HSE06@PBE gives the (11-20) surface of wurtzite SiGe (space group P63mc) (7.8 Å film, hydrogen-capped) an electron affinity of 2.84 eV. PBEsol predicts that the (111) surface plane of L12 Fe$_{3}$Ni (6.2 Å film) (remark: doubtful: it includes the strain energy of another functional's geometry) has a surface energy of 2.52 J/m². PBEsol predicts that the (100) surface plane of Cs$_{3}$BrI$_{2}$ (space group Cmmm, no. 65) (12.6 Å film) has an electron affinity of 1.45 eV. PBEsol gives the (110) surface plane of ordered RbCl$_{0.5}$I$_{0.5}$ (space group P4/mmm, no. 123) (11.7 Å film) a surface energy of 0.14 J/m². HSE06 gives the (11$\bar{2}$0) surface plane of BAlP$_{2}$ (space group R3m, no. 160) (3.5 Å film) a calculated band gap of 2.37 eV. mBJ predicts that a substitutional germanium impurity at the aluminum site (site 1 of 3) in YAl$_{3}$O$_{6}$ (space group R3, no. 146) (8.33% Ge) has a net spin moment of the cell of 1 μB and a largest spin moment on one atom of 0.430 μB. PBEsol predicts that a neutral Mo-on-Si antisite (site 7 of 7) in MoCoNi3Si7 (space group R3m) (36-atom cell, from the pure elements) has a defect formation energy of 1.33 eV. PBEsol gives Ga substituting for B in BSb (space group F-43m) (1 in 27) a substitution energy of 0.29 eV. MACE-MPA-0 (machine-learned potential) predicts that a neutral selenium-site vacancy in Cd$_{3}$SeTe$_{2}$ (space group P6$_{3}$mc, no. 186) (36-atom cell, from the pure elements) has a defect formation energy of 2.44 eV. WC predicts that a 2D sheet of 1T-titanium(IV) selenide (3 layers) has a density of states within about 0.2 eV of the Fermi level of 0.300 states/eV per atom. SevenNet-l3i5 (machine-learned potential) predicts that MgZn5O6 (space group P31m) has a transverse speed of sound in a polycrystal of 2.832 km/s and an elastic Debye temperature of 410.2 K. PBE predicts that the (10$\bar{1}$0) surface plane of Li$_{2}$MgAg$_{4}$Zn (space group R$\bar{3}$m, no. 166) (6.6 Å film) has a mean distance to the nearest neighbour of 2.681 Å, a distance between the film's outermost nuclei of 5.849 Å and a shortest distance between two atoms of 2.535 Å. SevenNet-0 (machine-learned potential) gives neutral antimony on the tellurium site (next to 2 Bi and 1 Sb) in a sheet of BiSbSTe$_{2}$ (20-atom cell, from the pure elements) a defect formation energy of 0.83 eV. LDA predicts that a neutral S vacancy (site 1 of 5) in W4S5Te3 (space group Pm) (24-atom cell, from the pure elements) (remark: doubtful: it includes the strain energy of another functional's geometry) has a defect formation energy of 4.06 eV. PET-OMat-S (machine-learned potential) gives Pb$_{2}$Sn$_{4}$S$_{3}$Se$_{3}$ (space group Pm, no. 6) a shear modulus (Hill average) of 16.72 GPa, a Young's modulus (Hill average) of 43.42 GPa and a Poisson's ratio (Hill average) of 0.298. MACE-MPA-0+D3(BJ) (machine-learned potential) predicts that ordered InTe$_{0.5}$Se$_{0.5}$ (space group Pmn2$_{1}$, no. 31) has a volume of 32.5 Å³ per atom.